Computed values

When GaN with 16.7% cation-site Sb doping in the layered-hexagonal (h-BN-type) phase, layers held planar (stress-free, one quasi-random Ga40Sb8N48 cell) is calculated with PBEsol (remark: not checked against measurements), the energy relative to the wurtzite phase is 370.7 meV per formula unit.

We ran HSE06+D3(BJ)//r2SCAN+rVV10 on a 4-atom titanium nucleus on the surface of monolayer WS₂ (lowest form found, unreacted with the surface) (remark: the same calculation in r2SCAN+rVV10 missed its lab check; the intact adatom is only metastable) and found that its binding energy per atom against isolated adatoms (positive if bound) is 1.12 eV.

When tetragonal Mo₅Si₃ (pentamolybdenum trisilicide) in I4/mcm (W5Si3-type structure, in tension along [110], other stresses relaxed) is calculated with PBEsol, the true tensile stress (at 1% tensile strain) is 3.64 GPa, the true tensile stress (at 2.5% tensile strain) is 8.56 GPa, the true tensile stress (at 5% tensile strain) is 15.3 GPa, the true tensile stress (at 7.5% tensile strain) is 20.4 GPa and the true tensile stress (at 10% tensile strain) is 24.1 GPa.

We ran RPBE on rescaled r2SCAN geometries on a free-standing 0.48 nm thick (10-10) film of hexagonal Re (rhenium) in P6₃/mmc (4 atomic layers, both faces Re-terminated and cut 0.80 Å above the next layer, 300 K, current along [1-210]) (remark: not checked against measurements) and found that its ballistic conductance per width (Fermi level shifted by -0.2 eV) is 9.12 G₀/nm, its ballistic conductance per width (Fermi level shifted by -0.1 eV) is 9.21 G₀/nm, its ballistic conductance per width (Fermi level shifted by +0.1 eV) is 9.02 G₀/nm and its ballistic conductance per width (Fermi level shifted by +0.2 eV) is 8.68 G₀/nm.

When a missing O atom adjacent to Ti incorporated on the Zr sublattice (v(O)–Ti(Zr)) in monoclinic zirconium dioxide (charge -1, spin 1/2, on the O site with 3 Zr at a mean 2.09 Å, about C1 symmetry, nucleus: O with 3 Zr at 2.11 to 2.22 Å and 1 Ti at 2.22 Å, 2.22 Å from the atom with the most spin) is calculated with r2SCAN on HSE06 geometries (remark: in a test radical the isotropic part was over 25% off the all-electron value), the isotropic ¹⁷O hyperfine coupling a is -2.91 MHz and the axial ¹⁷O hyperfine coupling b (A∥ = a + 2b) is -2.33 MHz.

We ran B3LYP-D4/C-PCM on the first intermediate in the aqueous cleavage of the Si-N bond of SiF2-NH in the ring SiF2NH(SiH2NH)3 (a cluster model of silicon nitride) by HF (3 further explicit waters, etchant at 1 mol/L, associative path; at this point: adduct) and found that its Si-N distance (bond to the leaving group) is 1.733 Å.

We ran LAK on r2SCAN geometries on an O atom (bonded to 1 In, 2 Ga and 1 Zn at 1.84 to 2.29 Å) in amorphous In-Ga-Zn oxide (In:Ga:Zn = 2:3:1) (defect-free, quenched sample 8) (remark: such values missed their lab check; a learned potential made the glass) and found that its quadrupole coupling C_Q of ¹⁷O is 3.14 MHz.

When an isolated Bi adatom at a close-packed step edge of Ir(100) is calculated with r2SCAN+rVV10 (remark: this method missed its lab check on metal adatoms), the adsorption energy at the step's foot, from the free atom (negative if bound) is -5.392 eV.

When a C atom (bonded to 3 C) of intact adsorbed (1,3-cyclohexadiene)(methylcyclopentadienyl)iridium on bare Cu(111) (coverage 0.67 per nm²) is calculated with r2SCAN ΔSCF on r2SCAN+rVV10 geometries (remark: not checked against measurements; partly dissociated, with a bond stretched by over 18%), the core-level C 1s binding-energy shift (relative to C bonded to 3 C and Ir in gaseous Ir(MeCp)(chd), after adding the adsorbate-free surface's work function) is -1.47 eV, the initial-state part of the C 1s shift (relative to C bonded to 3 C and Ir in gaseous Ir(MeCp)(chd), after adding the adsorbate-free surface's work function) is 1.16 eV and the final-state (screening) part of the C 1s shift (relative to C bonded to 3 C and Ir in gaseous Ir(MeCp)(chd), after adding the adsorbate-free surface's work function) is -2.63 eV.

When S in an interstitial position (Sᵢ) in tetragonal WSi₂ (tungsten disilicide) in I4/mmm (under 1 bar each of H2S and H2, if no compound forms) is calculated with r2SCAN (remark: not checked against measurements), the log10 of the solubility in S atoms per host atom (100 °C) is -102.6, the log10 of the solubility in S atoms per host atom (400 °C) is -58.2 and the log10 of the solubility in S atoms per host atom (800 °C) is -37.5.

When a surface Si atom (bonded to 2 Si, and to O of the adsorbate; 0.3 Å below the adsorbate-free surface's top heavy atom; one of 2 alike) beside reacted RuO4 (inserted into a surface Si-Si bond) on bare Si(100), with buckled dimers (p(2×2)) (coverage 0.85 per nm²) is calculated with r2SCAN+rVV10 (remark: other products may be lower), the shortest bond length Si-Si is 2.33 Å, the longest bond length Si-Si is 2.39 Å and the bond length Si-O (to the adsorbate) is 1.60 Å.

We ran HISS on interstitial O near the interface of Hf0.5Zr0.5O2/SiO2 on Si(001) (1.5 Å into the amorphous SiO2 from interface 3, the second interface of SiO2 with Hf0.5Zr0.5O2, bonded to 1 O + 1 Si at charge 0, bonded to 2 Si at charge -2, Fermi level at the VBM of Si, against O2 molecules) (remark: one site in one model; not checked against measurements) and found that its formation energy (charge 0) is 0.97 eV.

When interstitial Ti in Ge4Se3S in P-1 (an ordered alloy, with the pure elements as reservoirs) is calculated with rev-vdW-DF2 with HSE06 band edges (remark: a lower state may be missing; not checked against measurements), the formation energy with Fermi level in mid gap is 0.50 eV and the most stable charge with Fermi level in mid gap is 2 e.

We ran HSE06 on Nb incorporated on the Sn sublattice adjacent to Ga incorporated on the Sn sublattice (Nb(Sn)–Ga(Sn)) in rutile tin dioxide (charge +1, spin 1/2, about Cs symmetry, nucleus: Sn with 6 O at 2.06 to 2.07 Å, 4.67 Å from the atom with the most spin) (remark: the isotropic part lacks core polarization) and found that its principal ¹¹⁹Sn hyperfine value (smallest in size) is 12.6 MHz, its principal ¹¹⁹Sn hyperfine value (middle in size) is 12.7 MHz and its principal ¹¹⁹Sn hyperfine value (largest in size) is 13.8 MHz.

When an unsupported 6-cation-layer ZrO₂ (1̄11) slab cleaved from the monoclinic P21/c phase (bare, doped with 1 Nb for Zr and 1 N for O per 44 Å² cell, dopants in the middle layers) is calculated with r2SCAN on r2SCAN+rVV10 geometries (remark: not checked against measurements), the solution energy (taking up monoclinic NbON and giving off monoclinic ZrO2) is 0.532 eV per Nb and the magnitude of the change on doping in the vacuum-level step is 0.06 eV.

When InGaZnO4 (R3m) with Nb on 4% of the Ga sites (4.9×10²⁰ cm⁻³) (crystal with Ga and Zn in separate layers, periodic array of neutral dopants, at the undoped r2SCAN lattice, site symmetry m, no spin-orbit coupling) is calculated with r2SCAN (remark: the same calculation in HSE06 missed its lab check), the calculated change in the band gap (undoped host with as many electrons in jellium) is -0.002 eV, the rise of the absorption edge (undoped host with as many electrons in jellium) is 1.145 eV, the optical effective mass (undoped host with as many electrons in jellium) is 0.413 m_e and the unscreened plasma energy (undoped host with as many electrons in jellium) is 1.81 eV.

When [Ti(OH)₄(H₂O)₂](aq) + C₆H₁₅NO₃ ⇌ [Ti(C₆H₁₃NO₃)(OH)₂](aq) + 4 H₂O (ligand, in any protonation state: triethanolamine) is calculated with ωB97M-V/SMD//B3LYP-D4 with no outer waters (remark: not checked against measurements, and ωB97M-V/SMD's mean absolute error on binding constants is 9.3 log units), the log10 of the equilibrium constant at 25 °C is 14.2 and the standard Gibbs energy of reaction at 25 °C is -80.8 kJ/mol.

When Ca incorporated on the Al sublattice (Ca(Al)) in cubic Al1 As8 Ga7 in F4̄3m (an ordered alloy, with the pure elements as reservoirs) is calculated with r2SCAN with HSE06 band edges (remark: not checked against measurements), the formation energy with Fermi level in mid gap is 0.74 eV and the most stable charge with Fermi level in mid gap is -1 e.

We ran DD-RSH-CAM on K in an interstitial position (Kᵢ) in monoclinic Al7 N8 Sc1 in Cm (an ordered alloy) (remark: this charge state isn't settled) and found that its distance from the K atom to its nearest neighbour, N (charge +1) is 2.20 Å and its distance from the K atom to its nearest neighbour, N (charge -1) is 2.33 Å.

We ran RPBE on rescaled r2SCAN geometries on a free-standing 0.78 nm thick (111) film of cubic Al1 Os1 in Pm3̄m (9 atomic layers, both faces Al-terminated) (remark: this method missed its lab check on elements' work functions) and found that its work function is 4.61 eV.

When N in an interstitial position (Nᵢ) in bixbyite indium(III) oxide in Ia3̄ (net spin 2 μB at charge +1 and 1 μB at charge 0) is calculated with DD-r2SCAN (remark: the host also self-traps holes; such barriers missed their lab check, and real ones can be far lower), the classical capture barrier from the configuration-coordinate curves (hole capture at charge 0) is 0.72 eV.

We ran DD-RSH-CAM on Ta incorporated on the Al sublattice (Ta(Al)) in monoclinic Al7 B1 N8 in Cm (an ordered alloy, on the 4b site with 4 N neighbours at a mean 1.90 Å) (remark: spin-orbit coupling matters here, and is left out; less sure for a partly filled d or f shell; the carriers may be the host's own; a charge may not be stable) and found that its transition level above valence band (-1/-2) is 5.34 eV and its transition level below conduction band (-1/-2) is 0.55 eV.

When HCOOH* dissociation to CHOH* + O* on Cl/Rh(211) with 5.6 Cl atoms/nm² (1.07 nm² cell) is calculated with r2SCAN+rVV10//rev-vdW-DF2 (remark: the same calculation in rev-vdW-DF2 missed its lab check on clean surfaces' barriers; the barrier may be too high, as the path starts above the reactants' lowest state; the slab's lower magnetic state isn't used), the activation barrier from the adsorbed reactant is 1.60 eV, the reverse activation barrier from the separately adsorbed products is 1.00 eV, the energy of the transition state relative to the gas-phase reactant is 0.85 eV and the energy of the transition state less that on the clean surface, both relative to the gas is 1.11 eV.

When an O atom (bonded to 3 In and 1 Zn; 3.33 Å from the defect) at an O vacancy holding one H (charge -1; as H on metal; the missing O was bonded to 1 In, 1 Ga and 2 Zn; nearest metals Ga at 1.8 Å, Zn at 1.8 Å, In at 2.4 Å, Zn at 2.4 Å and Ga at 2.6 Å) in amorphous In-Ga-Zn oxide (In:Ga:Zn = 3:2:1) is calculated with r2SCAN (remark: such values missed their lab check; a learned potential made the glass; it may ionize in a larger cell; metals trap two of the electrons, and in HSE06 such forms are almost never as stable as charge +1), the quadrupole coupling C_Q of ¹⁷O is -2.35 MHz and the field-gradient asymmetry η is 0.80.

We ran BEEF-vdW on rev-vdW-DF2 geometries on an ordered monolayer of C6H6O (R-OH → RO* + ½ H2, R = phenyl) on bare RuAl(110) (remark: not checked against measurements; r2SCAN+rVV10's magnetism here may be an artefact; a small difference, which magnifies errors; at one density or more, a ring has leant over, and binds through its carbons) and found that its reaction energy per added molecule (on going from 3.19 to 3.99 per nm², negative if favourable) is -0.1 eV.

When one impact of a neutral 50 eV Ar atom on HF-treated α-cristobalite SiO₂(101), 4.9 single silanols and 2.5 added HF per nm² (incident along the normal, aimed at a point 0.1 Å from the highest Si atom, on a line that passes 0.65 Å from F 0.4 Å above the top and 0.10 Å from Si 1.1 Å below the top, slab at 0 K, at the moment of the greatest force on the projectile) is calculated with r2SCAN+rVV10 on r2SCAN geometries (remark: not checked against measurements; one trajectory, not a mean), the potential energy (relative to the slab at rest and the projectile far away) is 14.87 eV.

When MoO₂Cl₂* dissociation to MoOCl₂* + O* on CO/Mo(110) with 7.1 CO species/nm² (1.12 nm² cell) is calculated with harmonic transition-state theory on optB88-vdW//rev-vdW-DF2 (remark: the same calculation in rev-vdW-DF2 missed its lab check on clean surfaces' barriers; it may split as it lands; may be too fast, as any rise to the separated fragments isn't counted), the log10 of the forward rate constant in s⁻¹ (200 °C) is 9.5, the log10 of the forward rate constant in s⁻¹ (300 °C) is 10.1 and the log10 of the forward rate constant in s⁻¹ (400 °C) is 10.6.

When Cu incorporated on the Ge sublattice (Cu(Ge)) in hexagonal germania is calculated with HSE06, the distance from the Cu atom to its nearest neighbour, O (charge +2) is 1.76 Å, the displacement of the Cu atom from the lattice site (charge +2) is 0.87 Å, the distance from the Cu atom to its nearest neighbour, O (charge -1) is 1.82 Å, the displacement of the Cu atom from the lattice site (charge -1) is 0.16 Å, the distance from the Cu atom to its nearest neighbour, O (charge -2) is 1.91 Å and the displacement of the Cu atom from the lattice site (charge -2) is 0.10 Å.

We ran ωB97M-V//ωB97X-D3(BJ) on the protolytic elimination of CH₄ from Ga(CH₃)₂Cl + HCl to form Ga(CH₃)Cl₂ in the gas phase and found that its Eckart tunneling factor at the highest transition state (100 °C) is 2.1, its Eckart tunneling factor at the highest transition state (200 °C) is 1.6, its Eckart tunneling factor at the highest transition state (300 °C) is 1.4 and its Eckart tunneling factor at the highest transition state (400 °C) is 1.2.

We ran PBEsol on r2SCAN+rVV10 geometries on a wurtzite-phase AlN(0001) layer between two platinum (111) contacts held at the same potential (8 cation planes thick, fcc Pt strained to fit the film, abrupt single-domain model, with 1/3 N removed and 1/3 O added for each outermost cation at its top interface, polarized toward the top interface) (remark: not checked against measurements; an electrode reconstructed) and found that its out-of-plane electric field in the film (negative if it opposes the polarization) is -4.1 MV/cm.

We ran r2SCAN on a Zn atom (bonded to 4 O; 3.79 Å from the defect) at an O vacancy holding one H (charge +1; as H on metal; the missing O was bonded to 1 In and 3 Zn; nearest metals Zn at 2.0 Å, Zn at 2.1 Å, In at 2.4 Å, Zn at 2.8 Å and Zn at 3.4 Å) in a-In-Zn-O (cation ratio In:Zn = 1:3) (remark: not checked against measurements; a learned potential made the glass; without the cell's charged background, about 0.2 eV higher per unit of positive charge; with the core hole its sign may differ) and found that its initial-state Zn 1s binding-energy shift (relative to its element's mean in the defect-free film) is -0.19 eV and its initial-state Zn 1s binding-energy shift (relative to the same atom without the defect) is 0.11 eV.

When a free-standing 0.66 nm thick (112) film of tetragonal NbP (niobium phosphide) in I4₁md (6 atomic layers, unlike faces with the top one Nb-terminated, with 3.4 F atoms/nm² adsorbed in an ordered layer on the top face) is calculated with r2SCAN (remark: magnetic here, unlike the bulk, perhaps spuriously), the relaxed interlayer spacing (layers 1 and 2 from the top) is 0.197 Å, the relaxed interlayer spacing (layers 2 and 3 from the top) is 1.910 Å and the relaxed interlayer spacing (layers 3 and 4 from the top) is 0.355 Å.